Calculated properties

At the r2SCAN on HSE06 geometries level, Zn incorporated on the Si sublattice (Zn_{Si}) in 4H-SiC (4H phase, S = 3/2 center at the Si h site, net charge +1 e, local symmetry close to C_3v) (remark: such values missed their lab check; not corrected for spin contamination; values under 150 MHz may be the supercell's) shows a spin-spin dipolar zero-field splitting parameter D of 101 MHz and a magnitude of the transverse zero-field splitting from dipolar spin-spin coupling alone of 0.00 MHz.